C2 Si1 Ta1 in P3m1, no. 156, neutral vacancy on the Si sublattice ($\mathrm{V_{Si}}$) (site 2 of 3), 36-atom cell, from the pure elements | AM05 (remark: doubtful: it includes the strain energy of another functional's geometry) | formation enthalpy 6.23 eV
Ge2 Hf1 O8 Sn1 in Cmm2, no. 35, neutral antisite Hf on the Ge sublattice ($\mathrm{Hf_{Ge}}$) (site 2 of 2), 24-atom cell, from the pure elements | r²SCAN (remark: doubtful) | formation enthalpy -5.97 eV